Calculated properties

1. Cp/Mo(321), A = 1.67 nm²: optB88-vdW//rev-vdW-DF2 (remark: not checked against measurements; a forced packing, past saturation) mean formation energy per adsorbate (4.8 per nm², against CH4(g) and H2(g)) 4.62 eV, mean formation energy per adsorbate (5.4 per nm², against CH4(g) and H2(g)) 5.06 eV
2. NH* adlayer on Mo–Si-terminated tetragonal MoSi<sub>2</sub>(110), A = 1.25 nm²: RPBE//rev-vdW-DF2 (remark: not checked against measurements) mean formation energy per adsorbate (0.8 per nm², against NH3(g) and H2(g)) -0.40 eV, mean formation energy per adsorbate (2.4 per nm², against NH3(g) and H2(g)) -0.29 eV, mean formation energy per adsorbate (5.6 per nm², against NH3(g) and H2(g)) 0.05 eV, mean formation energy per adsorbate (8.0 per nm², against NH3(g) and H2(g)) 0.22 eV
3. CH<sub>3</sub>O adsorbed on Ir(211), A = 1.09 nm²: optB88-vdW//rev-vdW-DF2 mean formation energy per adsorbate (9.1 per nm², against CH4(g), H2O(g) and H2(g)) 0.89 eV, mean formation energy per adsorbate (11.0 per nm², against CH4(g), H2O(g) and H2(g)) 1.24 eV
4. Br adlayer on the Rh(111) surface, A = 1.01 nm²: rev-vdW-DF2 mean formation energy per adsorbate (1.0 per nm², against Br2(g)) -2.17 eV, mean formation energy per adsorbate (3.0 per nm², against Br2(g)) -2.15 eV, mean formation energy per adsorbate (4.0 per nm², against Br2(g)) -2.14 eV, mean formation energy per adsorbate (5.0 per nm², against Br2(g)) -2.07 eV, mean formation energy per adsorbate (6.0 per nm², against Br2(g)) -1.99 eV, mean formation energy per adsorbate (7.0 per nm², against Br2(g)) -1.91 eV
5. C<sub>2</sub>H<sub>5</sub> adsorbed on Ru(0001), A = 1.02 nm²: r2SCAN+rVV10//rev-vdW-DF2 mean formation energy per adsorbate (1.0 per nm², against CH4(g) and H2(g)) 0.72 eV, mean formation energy per adsorbate (2.9 per nm², against CH4(g) and H2(g)) 0.76 eV, mean formation energy per adsorbate (3.9 per nm², against CH4(g) and H2(g)) 0.79 eV, mean formation energy per adsorbate (4.9 per nm², against CH4(g) and H2(g)) 0.87 eV, mean formation energy per adsorbate (5.9 per nm², against CH4(g) and H2(g)) 0.91 eV, mean formation energy per adsorbate (6.9 per nm², against CH4(g) and H2(g)) 1.04 eV
6. CHC-covered Si-terminated C49-TiSi<sub>2</sub>(021) surface (cell axes a < c < b), A = 1.36 nm²: r2SCAN+rVV10//rev-vdW-DF2 (remark: not checked against measurements; the surface itself rearranges) mean formation energy per adsorbate (15.5 per nm², against CH4(g) and H2(g)) 4.01 eV
7. CN on Al-terminated theta-CuAl<sub>2</sub>(001), A = 1.46 nm²: r2SCAN+rVV10//rev-vdW-DF2 (remark: not checked against measurements; the surface itself rearranges; lies above a mixture of thinner and denser layers in rev-vdW-DF2) mean formation energy per adsorbate (5.5 per nm², against CH4(g), NH3(g) and H2(g)) 2.55 eV, mean formation energy per adsorbate (8.2 per nm², against CH4(g), NH3(g) and H2(g)) 2.67 eV
8. IrSi(011) (Si termination, axes b < a < c) with a CH<sub>3</sub>O adlayer, A = 1.57 nm²: rev-vdW-DF2 (remark: not checked against measurements) mean formation energy per adsorbate (0.6 per nm², against CH4(g), H2O(g) and H2(g)) -0.21 eV, mean formation energy per adsorbate (2.5 per nm², against CH4(g), H2O(g) and H2(g)) -0.22 eV, mean formation energy per adsorbate (3.8 per nm², against CH4(g), H2O(g) and H2(g)) -0.22 eV, mean formation energy per adsorbate (5.1 per nm², against CH4(g), H2O(g) and H2(g)) -0.22 eV